{"compound": "LiVTiSe₄ (lithium vanadium titanium selenide)", "space_group": "Cm, No. 8", "system": "(010) slab, 5.2 Å thin film", "method": "DFT (LDA)", "vacuum work function [eV]": 5.4}
{"compound": "La₃Pt₂Si₄ (lanthanum platinum silicide)", "space_group": "C2/m, No. 12", "system": "(001) slab, 8.3 Å thin film", "method": "DFT (PBEsol)", "vacuum work function [eV]": 3.6}
{"compound": "MnRh2Al3", "space_group": "P4/mmm", "system": "(110) surface, 8.3 Å film", "method": "BLYP", "vacuum work function [eV]": 4.2}
{"compound": "MgScAu₂Si₂ (magnesium scandium gold silicide)", "space_group": "P-6m2, No. 187", "system": "(11-20) slab, 6.3 Å thin film", "method": "DFT (r2SCAN)", "vacuum work function [eV]": 4.3}
{"compound": "TiVO4", "space_group": "Pmma", "system": "(110) surface, 7.9 Å film", "method": "vdW-DF2", "vacuum work function [eV]": 5.2}
{"compound": "Pd3Ge4", "space_group": "R-3m", "system": "(11-20) surface, 7.9 Å film", "method": "DFT (PBEsol)", "vacuum work function [eV]": 4.7}
{"compound": "TiPtSi₂ (titanium platinum silicide)", "space_group": "Pmn2₁, No. 31", "system": "(100) slab, 8.0 Å thin film", "method": "DFT (PBEsol)", "vacuum work function [eV]": 4.5}
{"compound": "Zr3TiTe8", "system": "Cl substituting for Te (next to 1 Ti and 2 Zr) in a sheet, 1 in 24", "method": "DFT (r2SCAN)", "vacuum work function [eV]": 4.8}
{"compound": "Mg-Ir-Zn compound MgIrZn", "system": "slab model of the (110) surface, ~9 Å thick, outermost Mg replaced by Al", "method": "HISS+SOC", "vacuum work function [eV]": 4.7}
{"compound": "Ti₆CN₃", "space_group": "P2₁/m, No. 11", "system": "(100) slab, 8.0 Å thin film", "method": "DFT (r2SCAN)", "vacuum work function [eV]": 3.3}
{"compound": "V-W-Fe compound V₂WFe", "space_group": "Fm-3m, No. 225", "system": "(110) slab, 4.2 Å thin film", "method": "DFT (PBEsol)", "vacuum work function [eV]": 4.6}
{"compound": "W-Fe-Ni compound WFe₂Ni", "space_group": "I-4m2, No. 119", "system": "(100) slab, 3.6 Å thin film", "method": "DFT (PBEsol)", "vacuum work function [eV]": 4.7}
{"compound": "Pt-Pd compound PtPd₃", "space_group": "P-6m2, No. 187", "system": "(11-20) slab, 4.1 Å thin film", "method": "r2SCAN+D3(BJ)+SOC", "vacuum work function [eV]": 4.8}
{"compound": "Sc₂BiSe (scandium bismuth selenide)", "space_group": "R-3m, No. 166", "system": "(10-10) slab, 6.9 Å thin film", "method": "DFT (PBEsol)", "vacuum work function [eV]": 4.0}
{"compound": "Y-Co-Al compound YCoAl₂", "system": "slab model of the (001) surface, ~14 Å thick, outermost Al replaced by Ga", "method": "HISS", "vacuum work function [eV]": 4.2}
{"compound": "Zr-Zn-In compound Zr₂ZnIn", "system": "slab model of the (100) surface, ~11 Å slab cut parallel to the {110} planes of the tetragonal parent structure", "method": "vdW-DF-cx", "vacuum work function [eV]": 3.5}
{"compound": "Pt-Ag compound PtAg₅", "space_group": "P-62m, No. 189", "system": "(10-10) slab, 8.5 Å thin film", "method": "hybrid DFT (HSE06)", "remark": "doubtful", "vacuum work function [eV]": 4.1}
{"compound": "Ca-Zn-Al compound Ca₄ZnAl", "space_group": "P4/mmm, No. 123", "system": "(110) slab, 13.0 Å thin film", "method": "DFT (LDA)", "vacuum work function [eV]": 3.2}
{"compound": "Sc-Ru-Au compound Sc₅Ru₄Au", "space_group": "P4/mmm, No. 123", "system": "(110) slab, 6.8 Å thin film", "method": "hybrid DFT (HSE06)", "vacuum work function [eV]": 4.1}
{"compound": "Rh2CoSe6", "system": "(100) film, about 9 Å thick (on the ordered crystal's own axes)", "method": "DFT (LDA)", "vacuum work function [eV]": 5.2}
{"compound": "Fe-Co compound FeCo₂", "space_group": "P-3m1, No. 164", "system": "(11-20) slab, 7.9 Å thin film", "method": "DFT (PBEsol)", "vacuum work function [eV]": 5.0}
{"compound": "Nb3CN2", "space_group": "Immm", "system": "(001) surface, 18.8 Å film", "method": "DFT (PBEsol)", "vacuum work function [eV]": 3.5}
{"compound": "L12-ordered AgCu₃", "system": "(111) slab, 4.3 Å thin film", "method": "r2SCAN+rVV10", "remark": "doubtful", "vacuum work function [eV]": 4.7}
{"compound": "Ta-Mo compound Ta₇Mo", "system": "slab model of the (100) surface, t_film ≈ 9 Å, surface ∥ parent {110}_cubic, outermost Mo → W", "method": "hybrid DFT (HSE06)", "vacuum work function [eV]": 4.9}
{"compound": "Mg-Au-Bi compound MgAu₂Bi", "space_group": "P4/mmm, No. 123", "system": "(110) slab, 9.7 Å thin film", "method": "r2SCAN+D4", "vacuum work function [eV]": 4.1}
{"compound": "V-Mo compound V₁₁Mo", "space_group": "Immm, No. 71", "system": "(001) slab, 19.0 Å thin film", "method": "hybrid DFT (HSE06)", "vacuum work function [eV]": 5.0}
{"compound": "BaPtSi₃ (barium platinum silicide)", "space_group": "I4mm, No. 107", "system": "(100) slab, 11.0 Å thin film", "method": "HISS", "vacuum work function [eV]": 3.6}
{"compound": "MgZr", "space_group": "P4/nmm", "system": "(101) surface, 8.7 Å film", "method": "DFT (LDA)", "vacuum work function [eV]": 3.8}
{"compound": "Pd-Ni compound PdNi", "system": "slab model of the (11-20) surface, ~8 Å thick, outermost Pd replaced by Pt", "method": "hybrid DFT (HSE06)", "vacuum work function [eV]": 4.7}
{"compound": "Ag-Cu-Al compound Ag₂Cu₃Al", "system": "slab model of the (001) surface, thickness ≈ 13 Å, indices referred to the ordered cell, Pt substituted for the outermost Ag", "method": "WC", "vacuum work function [eV]": 5.1}
{"compound": "Mg-Sc-Au-In compound MgSc₂Au₄In", "system": "slab model of the (11-20) surface, t_film ≈ 12 Å, surface ∥ parent {110}_cubic, outermost In → Sn", "method": "optPBE-vdW", "vacuum work function [eV]": 4.2}
{"compound": "Cr-Ru compound CrRu₂", "space_group": "Pnma, No. 62", "system": "(010) slab, 8.0 Å thin film", "method": "DFT (r2SCAN)", "remark": "doubtful: a missing or small moment may come from starting with too little spin, or none", "vacuum work function [eV]": 4.9}